Calculated properties

| Compound | Case | Method | Remark | ⁶⁷Zn quadrupolar coupling constant C_Q [MHz] | EFG asymmetry parameter η |
|---|---|---|---|---|---|
| amorphous InGaZnO4 with a low mass density of 5.53 g cm⁻³ | Zn atom (bonded to 4 O at 1.94 to 2.02 Å), defect-free, quenched sample 4 | r²SCAN | such values missed their lab check; a learned potential made the glass | 19.1 | 0.89 |